{"formula": "Ca2Rh3Al", "sg": "R-3m", "xc": "DFT-r2SCAN", "density of states within about 0.2 eV of the Fermi energy [states/eV per atom]": 0.449, "ħω_p (directional average) [eV]": 3.853, "Drude plasma frequency for light polarized in the basal plane [eV]": 3.686, "c-axis Drude plasma frequency [eV]": 4.168, "ρ_0λ averaged over transport directions [10⁻¹⁶ Ω m²]": 17.19, "in-plane ρλ product [10⁻¹⁶ Ω m²]": 17.68}
{"formula": "Hf6PtAl2", "sg": "P-62m", "xc": "DFT-r2SCAN", "density of states within about 0.2 eV of the Fermi energy [states/eV per atom]": 0.731}